{"compound": "GaN (gallium nitride)", "system": "Va_Ga–S_N center, charge -1, spin 1/2, about C1 symmetry, nucleus: Ga with 4 N at 1.93 to 1.96 Å, 1.93 Å from the atom with the most spin", "method": "HSE06", "remark": "the isotropic part lacks core polarization", "A_iso(⁶⁹Ga) [MHz]": -101, "⁶⁹Ga anisotropic hyperfine parameter b (A∥ = a + 2b) [MHz]": 1.11}
{"compound": "beta-Ga2O3", "space_group": "C2/m", "system": "Zn on Ga's site next to Zr on Ga's site, charge +1, spin 1/2, on the Ga site with 4 O at a mean 1.84 Å and the Ga site with 6 O at a mean 2.00 Å, about C1 symmetry, nucleus: Ga with 4 O at 1.83 to 1.88 Å, 3.25 Å from the atom with the most spin", "method": "PBEsol on HSE06 geometries", "remark": "the isotropic part lacks core polarization", "A_iso(⁶⁹Ga) [MHz]": -29.5, "⁶⁹Ga anisotropic hyperfine parameter b (A∥ = a + 2b) [MHz]": 0.80}
{"compound": "GaAs (gallium arsenide)", "system": "Ga_As–Ga_As center, charge +1, spin 1/2, about Cs symmetry, nucleus: Ga with 3 As at 2.45 to 2.54 Å and 1 Ga at 2.56 Å, 5.14 Å from the atom with the most spin", "method": "PBEsol on HSE06 geometries", "remark": "the ground state is unsure; the isotropic part lacks core polarization", "A_iso(⁶⁹Ga) [MHz]": -14.7, "⁶⁹Ga anisotropic hyperfine parameter b (A∥ = a + 2b) [MHz]": -1.11}
{"compound": "zinc-blende GaP", "space_group": "F-43m", "system": "Au on Ga's site, charge +1, spin 3/2, about Td symmetry, nucleus: Ga with 4 P at 2.35 to 2.37 Å, 3.85 Å from the atom with the most spin, mean of 12 alike", "method": "HSE06", "remark": "the ground state is unsure; the isotropic part lacks core polarization", "A_iso(⁶⁹Ga) [MHz]": -8.89, "⁶⁹Ga anisotropic hyperfine parameter b (A∥ = a + 2b) [MHz]": 1.83}